{"formula": "orthorhombic Sr₃Sc₂O₅Cl₂", "sg": "#65", "xc": "HSE06", "magnetic moment [μB per atom]": 0.00}
{"formula": "trigonal Ni₂MnS₂", "sg": "#164", "xc": "r²SCAN", "magnetic moment [μB per atom]": 0.62}
{"formula": "tetragonal SbBO₄", "sg": "#88", "xc": "r²SCAN", "magnetic moment [μB per atom]": 0.00}
{"formula": "MnVF5", "sg": "C2/c", "xc": "PBE", "magnetic moment [μB per atom]": 0.00}
{"formula": "tetragonal CsTl₄AlS₄", "sg": "#82", "xc": "r2SCAN+rVV10", "magnetic moment [μB per atom]": 0.00}
{"formula": "tetragonal Sc₃Co₂Sn", "sg": "#115", "xc": "r²SCAN", "magnetic moment [μB per atom]": 0.00}
{"formula": "hexagonal TiTa₂C₃", "sg": "#194", "xc": "r²SCAN", "magnetic moment [μB per atom]": 0.00}
{"formula": "orthorhombic Li₂CuTaSe₄", "sg": "#23", "xc": "vdW-DF-cx", "magnetic moment [μB per atom]": 0.00}